First-principles data

## Rb₂MoOBr₅ (I4mm, no. 107)
r2SCAN+U+rVV10 shifted to the HSE06 gap results
refractive index at 589 nm (across c): 2.05
refractive index at 589 nm (along c): 2.04

## CePt₃Be₂ (P6/mmm, no. 191)
r2SCAN results
field gradient Vzz (Be): -0.26 ×10²¹ V/m²
field gradient's asymmetry (Be): 0.00
quadrupole coupling size (Be): 0.337 MHz
highest NQR line (Be): 0.168 MHz

## Ti2Cu3Al (P63/mmc)
r2SCAN results
bulk modulus: 140 GPa

## Y₈PdGe₃Te₄ (R3̄m, no. 166)
r2SCAN+rVV10 results
states at the Fermi level per eV per atom of its element (Y 4d): 0.66
states at the Fermi level per eV per atom of its element (Pd 4d): 0.16
states at the Fermi level per eV per atom of its element (Ge 4s): 0.004
states at the Fermi level per eV per atom of its element (Ge 4p): 0.13
states at the Fermi level per eV per atom of its element (Te 5s): 0.007
states at the Fermi level per eV per atom of its element (Te 5p): 0.061

## Ba₂CuAgP₂ (P6̄m2, no. 187)
r2SCAN+rVV10 results
states at the Fermi level per eV per atom of its element (Ba 5d): 0.065
states at the Fermi level per eV per atom of its element (Cu 3d): 0.002
states at the Fermi level per eV per atom of its element (Ag 4d): 0.006
states at the Fermi level per eV per atom of its element (P 3p): 0.016

## YbMn₄Cm₃O₁₂ (Pm, no. 6)
r2SCAN+U results
net moment: 6 μB per formula unit
magnetisation: 0.30 T
spin polarisation at Fermi level: -100 %

## Ti2Rh (Cmcm)
r2SCAN results
interband ε2 (3 eV): 18
interband ε2 (5 eV): 10

## LaYSc₂Co (P4/mmm, no. 123)
r2SCAN results
formation energy: 0.0 eV/atom

## Y₅Zr₃N₈ (R3̄m, no. 166)
r2SCAN results
shear modulus: 148 GPa
Young's modulus: 358 GPa
Poisson ratio: 0.21
density: 6.39 g/cm³
hydrostatic bulk modulus: 204 GPa
universal anisotropy index: 0.01

## NaAg₅F₆ (C2/m, no. 12)
r2SCAN results
mean electron effective mass: 0.49 m_e

## SrMg₂Ni₉ (R3̄m, no. 166)
r2SCAN results
log moment slope with log volume: 1.49
hydrostatic bulk modulus: 129 GPa

## HfGa₂ (Cmmm, no. 65)
r2SCAN results
states at the Fermi level per eV per atom of its element (Hf 5d): 0.51
states at the Fermi level per eV per atom of its element (Ga 4s): 0.023
states at the Fermi level per eV per atom of its element (Ga 4p): 0.13

## NH₄AlBP₂O₈(OH) (P2₁/c, no. 14)
r2SCAN results
elastic constant (C44): 32.5 GPa
elastic constant (C55): 38.6 GPa
elastic constant (C66): 59.0 GPa
elastic constant (C15): 17.2 GPa
elastic constant (C25): 16.9 GPa
elastic constant (C35): 12.3 GPa

## Ca2AuZn (P21/m)
r2SCAN results
states at the Fermi level per eV per atom of its element (Ca 3d): 0.61
states at the Fermi level per eV per atom of its element (Au 5d): 0.048
states at the Fermi level per eV per atom of its element (Zn 3d): 0.005

## Y3Mg9Pd2 (Immm)
r2SCAN results
interband ε2 (3 eV): 8.1
interband ε2 (5 eV): 5.0

## C₁₆H₁₉FO (P2₁, no. 4)
HSE06 results
theoretical band gap: 4.8 eV

## NaFeTi₃O₈ (Cm, no. 8)
r2SCAN+U results
hole mass (along b): 2.5 m_e
hole mass (at 17° from the normal to the bc plane): 19 m_e
hole mass (at 17° from c): 23 m_e

## Cs4SrCl6 (R-3c)
r2SCAN with spin–orbit coupling results
valence spin splitting: 0.00 meV
valence spin splitting coefficient α: 0.00 eV Å
conduction spin splitting: 0.00 meV
conduction spin splitting coefficient α: 0.00 eV Å

## Na2AgAlP2 (Ibam)
r2SCAN shifted to the HSE06 gap results
refractive index at long wavelengths: 2.82
electronic permittivity: 7.95
refractive index at 589 nm: 3.22
birefringence at long wavelengths: 0.235
birefringence at 589 nm: 0.377
onset of direct absorption at 1 per μm: 2.01 eV

## Rb2Ti4O9 (C2/m)
r2SCAN results
nearest neighbours (Ti–O): 1.72 Å
nearest neighbours (Rb–O): 2.81 Å

## MgZrBi (P4/nmm, no. 129)
r2SCAN results
field gradient Vzz (Mg): -1.38 ×10²¹ V/m²
field gradient's asymmetry (Mg): 0.00
quadrupole coupling size (Mg): 6.63 MHz
highest NQR line (Mg): 1.99 MHz
field gradient Vzz (Zr): 2.87 ×10²¹ V/m²
field gradient's asymmetry (Zr): 0.00

## Tb₄IrIn (F4̄3m, no. 216)
r2SCAN results
bulk modulus: 69 GPa

## KCu4As2 (R-3m)
r2SCAN results
shear modulus: 22.2 GPa
Young's modulus: 59.4 GPa
Poisson ratio: 0.34
density: 5.90 g/cm³
hydrostatic bulk modulus: 56.0 GPa
universal anisotropy index: 4.8

## Hf₂TiPd₄P₄ (Pm, no. 6)
r2SCAN results
remark: metallic, and in good metals electrons carry most of the heat
bulk over shear modulus: 2.25
longitudinal sound speed: 5.25 km/s
transverse sound speed: 2.77 km/s
mean sound speed: 3.10 km/s
Debye temperature: 366 K
minimum lattice thermal conductivity: 0.94 W/(m K)

## Na2LiBN2 (C2/m)
r2SCAN with spin–orbit coupling results
valence spin splitting: 0.00 meV
valence spin splitting coefficient α: 0.00 eV Å
conduction spin splitting: 0.00 meV
conduction spin splitting coefficient α: 0.00 eV Å

## MgIn₂Ga₂ (P4/mbm, no. 127)
r2SCAN results
mean Bader basin volume (Mg): 8.5 Å³
mean Bader basin volume (In): 26.6 Å³
mean Bader basin volume (Ga): 24.1 Å³

## Sm₆US₁₂ (R3̄, no. 148)
r2SCAN+rVV10 results
volume: 25 Å³/atom

## CrTa₃(PO₄)₆ (R3, no. 146)
r2SCAN+U results
elastic constant (C15): -1.0 GPa

## YCu₂AlSi (I4mm, no. 107)
r2SCAN results
permittivity at 633 nm (ε1): -0.72
permittivity at 633 nm (ε2): 12

## Zr₃Ir₄Ge₂Si₂ (Immm, no. 71)
r2SCAN results
plasma frequency: 3.40 eV
rms Fermi velocity: 3.53 ×10⁵ m/s
resistivity times mean free path: 17.4 ×10⁻¹⁶ Ω m²
lowest plasma frequency: 2.59 eV
highest plasma frequency: 4.34 eV
resistivity times mean free path along best axis: 11.7 ×10⁻¹⁶ Ω m²

## SrCaMgAg (F4̄3m, no. 216)
r2SCAN results
mean Bader charge (Sr): 1.20 e
mean Bader charge (Ca): 1.25 e
mean Bader charge (Mg): -0.79 e
mean Bader charge (Ag): -1.65 e

## C₂H₆CdO₆ (P2₁/c, no. 14)
r2SCAN+rVV10 shifted to the HSE06 gap results
refractive index at long wavelengths: 1.54
electronic permittivity: 2.38
refractive index at 589 nm: 1.56
birefringence at long wavelengths: 0.073
birefringence at 589 nm: 0.077
Abbe number: 58